First-principles data

Crystal; Space group; Theory; Direct optical absorption onset E_onset at 1 μm⁻¹ [eV]; Calculated offset of the absorption onset above the band gap [eV]; Direct optical absorption onset E_onset at 10 μm⁻¹ [eV]; Linear absorption coefficient (direct transitions, 589 nm) [per μm]; Photovoltaic efficiency limit of a 0.5 μm film from direct optical transitions [%]
CaGaO2Br; C2/m, No. 12; r²SCAN shifted to the HSE06 gap; 5.13; 0.30; 5.81; 0.00; 0.0
C8H6O5Zn; C2/c, No. 15; r²SCAN+rVV10 shifted to the HSE06 gap; 4.06; 0.02; 4.36; 0.00; 0.0